We ran DFT-LDA on chromium tetraboride (CrB4) [Immm] ([100] axis strained uniaxially by +0.8%) and found that its density of states within about 0.2 eV of the Fermi energy is 0.106 states/eV per atom, its E_strain is 0.643 meV per atom and its σ_uniaxial (tensile > 0) is 3.659 GPa.
When As1 Au3 Te4 [I-42m] (+1.5% (001) biaxial strain) is calculated with r2SCAN+D4, the density of states within about 0.2 eV of the Fermi energy is 0.403 states/eV per atom, the E_strain is 1.537 meV per atom and the average in-plane stress (tensile positive) is 0.524 GPa.
When Al1 Pt1 Ti1 [P63/mmc] ([11-20] axis strained uniaxially by +1.2%) is calculated with r²SCAN, the density of states within about 0.2 eV of the Fermi energy is 0.615 states/eV per atom, the E_strain is 1.589 meV per atom and the σ_uniaxial (tensile > 0) is 2.683 GPa.
We ran GGA-PBEsol on TiSn2 [Fddd] and found that its density of states within about 0.2 eV of the Fermi energy is 0.433 states/eV per atom, its unscreened plasma energy averaged over polarisation directions is 4.005 eV and its orientation-averaged ρλ product is 17.71 10⁻¹⁶ Ω m².
When Cu1 Mo7 [P4/mmm] is calculated with GGA-PBEsol, the density of states within about 0.2 eV of the Fermi energy is 0.879 states/eV per atom.
We ran WC on Zn7Rh [Fm-3m] (remark: doubtful) and found that its density of states within about 0.2 eV of the Fermi energy is 0.322 states/eV per atom.
We ran optB88-vdW on I4 Sc2 Se1 [I4/mmm] (at the lattice parameters of Tl2SeI4) and found that its density of states within about 0.2 eV of the Fermi energy is 3.073 states/eV per atom.
We ran r2SCAN+rVV10 on Se3 Sn1 Te3 Zr2 [Cm] and found that its density of states within about 0.2 eV of the Fermi energy is 0.231 states/eV per atom.
When Si6 Ta1 V2 [C222] (at the lattice parameters of TaNb2Si6) is calculated with HSE, the density of states within about 0.2 eV of the Fermi energy is 0.353 states/eV per atom.
We ran r2SCAN+rVV10 on Sn2CSi [R3m] (remark: doubtful) and found that its density of states within about 0.2 eV of the Fermi energy is 0.351 states/eV per atom.
When GeSi3C6 [Cm] is calculated with DFT-LDA, the density of states within about 0.2 eV of the Fermi energy is 0.164 states/eV per atom.
We ran HSEsol on Cu1 La2 Pd1 [Amm2] and found that its density of states within about 0.2 eV of the Fermi energy is 0.770 states/eV per atom and its Fermi-surface average of vF is 3.792 10⁵ m/s.
When Mg3Pt2Au [P4/mmm] (-0.75% biaxial strain in the (110) plane) is calculated with HSE, the density of states within about 0.2 eV of the Fermi energy is 0.206 states/eV per atom, the E_strain is 1.142 meV per atom and the average in-plane stress (tensile positive) is -1.522 GPa.
We ran HSE on Ca1 Cd1 Ga1 Sr1 [F-43m] and found that its density of states within about 0.2 eV of the Fermi energy is 0.502 states/eV per atom, its Fermi-surface average of vF is 7.803 10⁵ m/s, its polycrystalline shear modulus in the Voigt-Reuss-Hill approximation is 19.35 GPa, its polycrystalline Young's modulus (Hill) is 48.22 GPa, its elastic stiffness constant C11 is 45.38 GPa and its elastic stiffness constant C12 is 24.76 GPa.
When nickel monosilicide (NiSi) [Fm-3m] is calculated with WC, the density of states within about 0.2 eV of the Fermi energy is 0.577 states/eV per atom and the Fermi-surface average of vF is 8.057 10⁵ m/s.
When Ag1 Au1 Sn8 [C222] (+1% (100) biaxial strain) is calculated with BEEF-vdW (remark: doubtful: it relaxed to a cell whose proportions differ from the given one's by over 8%), the density of states within about 0.2 eV of the Fermi energy is 0.486 states/eV per atom, the E_strain is 0.986 meV per atom and the average in-plane stress (tensile positive) is 0.644 GPa.
We ran HSEsol on Mn1 Ti3 [Immm] and found that its density of states within about 0.2 eV of the Fermi energy is 0.445 states/eV per atom and its Fermi-surface average of vF is 4.382 10⁵ m/s.
When ordered MnS0.25Te0.75 [R3m] (at the lattice parameters of Zn4STe3) is calculated with BLYP, the density of states within about 0.2 eV of the Fermi energy is 0.853 states/eV per atom, the spin polarisation near the Fermi level is -34.02 % and the maximum spin magnetic moment on a single atom is 4.161 μB.
When Co1 Ti2 [I4/mmm] (P = 2 GPa) is calculated with GGA-PBEsol, the density of states within about 0.2 eV of the Fermi energy is 0.871 states/eV per atom, the Fermi-surface average of vF is 2.756 10⁵ m/s, the spin polarisation near the Fermi level is 5.31 % and the maximum spin magnetic moment on a single atom is 0.254 μB.
We ran HSE on Al1 Au2 Zn1 [P4/mmm] and found that its density of states within about 0.2 eV of the Fermi energy is 0.195 states/eV per atom, its Fermi-surface average of vF is 13.76 10⁵ m/s, its polycrystalline shear modulus in the Voigt-Reuss-Hill approximation is 23.22 GPa, its polycrystalline Young's modulus (Hill) is 65.75 GPa, its elastic stiffness constant C11 is 184.1 GPa and its elastic stiffness constant C12 is 81.02 GPa.
When HfMoN2 [Pmmn] is calculated with r2SCAN+SOC, the density of states within about 0.2 eV of the Fermi energy is 0.509 states/eV per atom.
When Pd3 Ti1 [I4/mmm] is calculated with r2SCAN+SOC, the density of states within about 0.2 eV of the Fermi energy is 0.469 states/eV per atom and the Fermi-surface average of vF is 3.792 10⁵ m/s.
We ran MS2 on Al1 Cu1 Mo1 Ni1 [F-43m] and found that its density of states within about 0.2 eV of the Fermi energy is 0.831 states/eV per atom, its Fermi-surface average of vF is 2.468 10⁵ m/s, its spin polarisation near the Fermi level is 37.48 % and its maximum spin magnetic moment on a single atom is 0.765 μB.
When Ga1 Pd5 [P-62m] is calculated with rSCAN (remark: doubtful), the density of states within about 0.2 eV of the Fermi energy is 0.742 states/eV per atom.